Q: What does HISS give for the Cl2F2Fr2Hg (100) surface (No. 139) (9.9 Å thick film)?
A: The calculated band gap Eg is 4.67 eV.